- SmF3 (samarium fluoride) (No. 62), n-type carriers: HSE06 highest power factor over relaxation time (300 K) 19 ×10¹⁰ W/(m K² s), highest power factor over relaxation time (600 K) 33 ×10¹⁰ W/(m K² s), highest power factor over relaxation time (900 K) 39 ×10¹⁰ W/(m K² s)